Simulation summary

GGA-PBE run on NiAl (nickel monoaluminide) in P2_13, No. 198, (001) facet, slab thickness = 9.3 Å finished: mean nearest-neighbour distance = 2.410 Å, film thickness measured between the outermost atomic centers = 7.661 Å, minimum distance between any two atoms = 2.371 Å
GGA-PBEsol run on In2TeS in Pmn2_1, No. 31, (100) facet, slab thickness = 4.2 Å finished: mean nearest-neighbour distance = 2.653 Å, film thickness measured between the outermost atomic centers = 3.571 Å, minimum distance between any two atoms = 2.487 Å
GGA-PBE run on GaAlNAs in P3m1, No. 156, (11-20) facet, slab thickness = 9.0 Å finished: mean nearest-neighbour distance = 2.028 Å, film thickness measured between the outermost atomic centers = 8.406 Å, minimum distance between any two atoms = 1.812 Å
GGA-PBE run on Li2ZnSi3 in P3m1, (11-20) surface, 4.1 Å film finished: mean nearest-neighbour distance = 2.436 Å, film thickness measured between the outermost atomic centers = 2.737 Å, minimum distance between any two atoms = 2.329 Å
GGA-PBE run on WGeSi in I4mm, (110) surface, 7.0 Å film finished: mean nearest-neighbour distance = 2.551 Å, film thickness measured between the outermost atomic centers = 5.125 Å, minimum distance between any two atoms = 2.498 Å
GGA-PBE run on HfO2 in Pca21, (010) surface, 10.1 Å film finished: mean nearest-neighbour distance = 2.057 Å, film thickness measured between the outermost atomic centers = 9.293 Å, minimum distance between any two atoms = 1.961 Å
GGA-PBEsol run on GeSiO4 in P2_1/c, No. 14, (001) facet, slab thickness = 9.3 Å finished: mean nearest-neighbour distance = 1.732 Å, film thickness measured between the outermost atomic centers = 8.796 Å, minimum distance between any two atoms = 1.639 Å
GGA-PBEsol run on KNa2Cl3 in Immm, No. 71, (010) facet, slab thickness = 11.8 Å finished: mean nearest-neighbour distance = 2.843 Å, film thickness measured between the outermost atomic centers = 9.189 Å, minimum distance between any two atoms = 2.791 Å